Simulation summary

1. chalcopyrite zinc silicon arsenide in #122: r2SCAN+rVV10 calculated density 4.76 g/cm³, formation energy ΔEcp relative to the most competing phases -112 meV atom⁻¹, cohesive energy per atom 3.42 eV/atom [experiment: density = 4.7 g/cm³ (chalcopyrite)]
2. MgZr(BO3)2 in #148: r2SCAN calculated density 3.91 g/cm³, formation energy ΔEcp relative to the most competing phases 16 meV atom⁻¹, cohesive energy per atom 6.72 eV/atom
3. Fe3Ir in Fm-3m: r2SCAN calculated density 11.74 g/cm³, formation energy ΔEcp relative to the most competing phases 7 meV atom⁻¹, cohesive energy per atom 5.44 eV/atom, DOS at the Fermi level 0.28 per eV per atom
4. DyVO3 in #62: r2SCAN calculated density 7.77 g/cm³, formation energy ΔEcp relative to the most competing phases -50 meV atom⁻¹
5. V16Se15S in Fmm2: r2SCAN calculated density 5.77 g/cm³, formation energy ΔEcp relative to the most competing phases 6 meV atom⁻¹, cohesive energy per atom 4.68 eV/atom
6. Cs2Au3Sn2 in #14: r2SCAN calculated density 7.28 g/cm³, formation energy ΔEcp relative to the most competing phases 28 meV atom⁻¹, cohesive energy per atom 2.96 eV/atom, DOS at the Fermi level 0.34 per eV per atom
7. vanadium diselenide (VSe2) in #194: r2SCAN+rVV10 calculated density 5.64 g/cm³, formation energy ΔEcp relative to the most competing phases 10 meV atom⁻¹, cohesive energy per atom 4.29 eV/atom, DOS at the Fermi level 0.22 per eV per atom
8. La5Ta2O12 in #12: r2SCAN calculated density 6.98 g/cm³, formation energy ΔEcp relative to the most competing phases 38 meV atom⁻¹, cohesive energy per atom 7.23 eV/atom
9. ThAsTe in #129: r2SCAN+rVV10 calculated density 8.80 g/cm³, formation energy ΔEcp relative to the most competing phases 12 meV atom⁻¹, cohesive energy per atom 5.34 eV/atom, DOS at the Fermi level 0.21 per eV per atom
10. Ac2Ru in #62: r2SCAN calculated density 8.47 g/cm³, formation energy ΔEcp relative to the most competing phases -24 meV atom⁻¹, cohesive energy per atom 4.66 eV/atom, DOS at the Fermi level 0.35 per eV per atom
11. K3La(PO4)2 in #11: r2SCAN+rVV10 calculated density 3.70 g/cm³, formation energy ΔEcp relative to the most competing phases -47 meV atom⁻¹, cohesive energy per atom 5.51 eV/atom
12. GaHf3N2 in #194: PBEsol calculated density 12.66 g/cm³, formation energy ΔEcp relative to the most competing phases 26 meV atom⁻¹, DOS at the Fermi level 0.41 per eV per atom
13. β-Zn2V2O7 in C2/m: r2SCAN+rVV10 calculated density 4.36 g/cm³, formation energy ΔEcp relative to the most competing phases 14 meV atom⁻¹, cohesive energy per atom 5.27 eV/atom
14. cubic scandium fluoride: r2SCAN+rVV10 calculated density 2.60 g/cm³, cohesive energy per atom 5.99 eV/atom [experiment: density = 2.5 g/cm³, cohesive energy = 5.86 eV per atom (heats of formation)]
15. Ca2Ga3 in Cmcm: r2SCAN calculated density 3.96 g/cm³, formation energy ΔEcp relative to the most competing phases 17 meV atom⁻¹, cohesive energy per atom 3.10 eV/atom, DOS at the Fermi level 0.54 per eV per atom
16. barium stannate (BaSnO3) in #148: r2SCAN calculated density 6.24 g/cm³, formation energy ΔEcp relative to the most competing phases 113 meV atom⁻¹, cohesive energy per atom 5.11 eV/atom [experiment: BaSnO3 (cubic, Pm-3m): density = 7.24 g/cm³ (298 K)]
17. Cu8V7ReO32 in #8: r2SCAN+U+rVV10 calculated density 5.02 g/cm³, formation energy ΔEcp relative to the most competing phases 117 meV atom⁻¹
18. LiYbSb in Pnma: r2SCAN+rVV10 calculated density 7.20 g/cm³, formation energy ΔEcp relative to the most competing phases -67 meV atom⁻¹, cohesive energy per atom 3.28 eV/atom, DOS at the Fermi level 0.30 per eV per atom
19. mu-Ta6Fe7: r2SCAN calculated density 13.21 g/cm³, formation energy ΔEcp relative to the most competing phases -4 meV atom⁻¹, cohesive energy per atom 6.28 eV/atom, DOS at the Fermi level 0.78 per eV per atom
20. AgTi48S24 in Pm, no spin: r2SCAN calculated density 4.90 g/cm³, cohesive energy per atom 5.24 eV/atom, DOS at the Fermi level 0.652 per eV per atom
21. Ta4Nb3V in #123: r2SCAN calculated density 12.43 g/cm³, formation energy ΔEcp relative to the most competing phases 39 meV atom⁻¹, cohesive energy per atom 6.97 eV/atom, DOS at the Fermi level 1.04 per eV per atom
22. Sr3Al5 in P63/mmc: r2SCAN calculated density 3.13 g/cm³, formation energy ΔEcp relative to the most competing phases 0 meV atom⁻¹, cohesive energy per atom 3.22 eV/atom, DOS at the Fermi level 0.35 per eV per atom
23. Sr2CuFeO6 in #225: r2SCAN calculated density 5.83 g/cm³, formation energy ΔEcp relative to the most competing phases 53 meV atom⁻¹
24. scheelite-type BaMoO4 in I41/a: r2SCAN calculated density 4.90 g/cm³, formation energy ΔEcp relative to the most competing phases -114 meV atom⁻¹, cohesive energy per atom 5.91 eV/atom [experiment: density = 4.975 g/cm³ (298 K)]